| Formula | Method | Remark | Log10 of an upper bound on the rate constant in s⁻¹ (300 °C, in 100 Pa of N2) |
|---|---|---|---|
| gas-phase reaction Al(CH3)Cl2 → Al(CH3)Cl + Cl | a collision-limit estimate on ωB97M(2)//PBE0-D3(BJ) with Lindemann falloff | not checked against measurements | -28.0 |